Q: What does HSE06+D3 give for MgHg4Te5 (space group I-4m2)?
A: The volume per atom is 33.2 A^3/atom.

Q: What does r²SCAN+rVV10 give for orthorhombic SmInO3?
A: The volume per atom is 13.3 A^3/atom.

Task: estimate the r2SCAN result for monoclinic ordered AgInSe1.5S0.5 (space group #5).
Answer: volume per atom 27.1 A^3/atom

Q: What does r2SCAN give for Nb3Mo3AlSn (space group R3)?
A: The volume per atom is 16.9 A^3/atom.